Simulation summary

1. Ta2NbWCo8 (P-4m2): PBEsol+SOC density of states N(E) averaged over approximately EF ± 0.4 eV 1.530 states/eV per atom
2. monoclinic Mo2Se3Te (Cm): optB88-vdW density of states N(E) averaged over approximately EF ± 0.4 eV 0.309 states/eV per atom
3. anticotunnite magnesium silicide: r²SCAN+rVV10 density of states N(E) averaged over approximately EF ± 0.4 eV 0.163 states/eV per atom
4. TiIn3C3 (P63/mmc): PBEsol density of states N(E) averaged over approximately EF ± 0.4 eV 0.472 states/eV per atom, GH 36.94 GPa, VRH Young's modulus 99.53 GPa, elastic stiffness c11 226.8 GPa, elastic stiffness c12 135.4 GPa, elastic stiffness c13 71.09 GPa